First-principles data

Task: estimate the PBE0 result for Ag₇ZnAu₈F₃₂ (I422).
Answer: E_form -1.2 eV per atom

Q: What does r2SCAN+rVV10 give for MnSn₂Br₆ (C2/m)?
A: The D_calc is 4.83 g/cm³, the signed distance to the hull of all other phases (positive above) is 12 meV per atom and the cohesive energy (E_coh) is 3.07 eV per atom.

Q: What does r2SCANh give for Sc₂MoO₆ (P4₂/mnm)?
A: The calculated lowest direct bandgap is 2.93 eV, the calculated band gap with SOC is 2.91 eV, the D_calc is 4.49 g/cm³ and the signed distance to the hull of all other phases (positive above) is 56 meV per atom.

Q: What does DFT-HSE06 give for PbBi16O19(SO3)7 (P1)?
A: The calculated energy band gap is 2.8 eV.

Q: What does RPBE give for the (112) facet of Ca₂Cu₃AlGe₄ (P4̄m2) (remark: on (112), next to Al, Ca, Cu and Ge, at a higher saddle than the lowest, with the bond at 1.25 Å)?
A: The DFT-RPBE transition state energy for dissociative chemisorption of N₂ is 2.411 eV.

Task: estimate the DFT-r2SCAN result for the (121) facet of Ca₃Pd₄As₄ (Immm).
Answer: work function Φ 3.9 eV

Q: What does r2SCAN+U ΔSCF, scaled to measurement give for BaHI (barium hydride iodide) (P4/nmm)?
A: The estimated energy of the first Ce³⁺ 4f–5d absorption band is 3.20 eV.

Task: estimate the DFT-HSE06 result for Sr₂Pb (Pnma).
Answer: calculated lowest direct bandgap 0.28 eV